Computed values

When a Si atom occupying a Hf lattice site (Si_Hf) in ordered Hf0.5Zr0.5O2 in Pc, #7 (polar orthorhombic phase, Hf and Zr in alternate (001) planes, charge -1, spin 1/2, about C1 symmetry, nucleus: Hf with 7 O at 2.11 to 2.26 Å, 3.28 Å from the atom with the most spin) is calculated with r2SCAN on HSE06 geometries, the net spin on the atom (in its Voronoi cell) is 0.008 electrons.